Calculated properties

DFT (r2SCAN) gives In4AgMg2Ca [R-3m, No. 166] a real relative permittivity (n² − k²) at 633 nm of -19 and an absorptive part ε2 of the complex permittivity for 633 nm light of 15.

DFT (r2SCAN) predicts that CuRh2Ni3 [Fddd, No. 70] has a local magnetic moment on Rh of 0.74 μB and a local magnetic moment on Cu of 0.10 μB.

DFT (r2SCAN) predicts that BiPd5 [Cmme, No. 67] has a N(EF) of 0.56 per eV per atom.

DFT (r2SCAN) predicts that CuCa3Ba [Pm-3m, No. 221] has an atomic volume of 40 Å3/atom.